[r2SCAN] Sr2PtRhO6 (space group C2/m): hole mass (at 3° from the normal to the bc plane) = 0.92 m_e, hole mass (along b) = 2.7 m_e, hole mass (at 3° from c) = 6.4 m_e
[r²SCAN+U] KMo₂(P₂O₇)₂ (space group #2): hole mass (along a) = 2.8 m_e, hole mass (at 13° from [011]) = 49 m_e
[r2SCAN] Pa(SO₄)₂Cl (space group #164): hole mass (in the ab plane) = 3.2 m_e, hole mass (along c) = 5.1 m_e
[r2SCAN] La₂MgSiO₆ (space group #148): hole mass (in the ab plane) = 2.1 m_e, hole mass (along c) = 1.8 m_e
[r²SCAN+rVV10] Sr₃SnS₄ (space group #139): hole mass (in the ab plane) = 0.12 m_e, hole mass (along c) = 7.5 m_e
[r²SCAN+rVV10] CsRbSiSe₃ (space group #12): hole mass (along b) = 1.6 m_e, hole mass (normal to the ab plane) = 2.0 m_e, hole mass (along a) = 3.1 m_e
[r²SCAN+rVV10] YPSe₃S (space group #2): hole mass (at 4° from b) = 1.4 m_e, hole mass (at 5° from [10−1]) = 2.2 m_e, hole mass (at 11° from [101]) = 3.7 m_e
[r²SCAN+rVV10] C₁₁H₆ClO₃P (space group #2): hole mass (at 23° from the normal to the ac plane) = 5.1 m_e, hole mass (along a) = 15 m_e
[r2SCAN] ScIn₃F₆ (space group #69): hole mass (along a) = 1.8 m_e, hole mass (along b) = 1.8 m_e, hole mass (along c) = 2.7 m_e
[r2SCAN] Bi4V2O11 (space group Cm): hole mass (along b) = 1.4 m_e, hole mass (at 16° from the normal to the ab plane) = 4.3 m_e, hole mass (at 16° from a) = 9.3 m_e
[r²SCAN+rVV10] Sr₄Se₃S (space group #123): hole mass (in the ab plane) = 0.67 m_e, hole mass (along c) = 1.6 m_e
[r²SCAN+rVV10] Na₃CeCl₇ (space group #8): hole mass (at 11° from [101]) = 2.3 m_e, hole mass (along b) = 2.7 m_e, hole mass (at 2° from [10−1]) = 25 m_e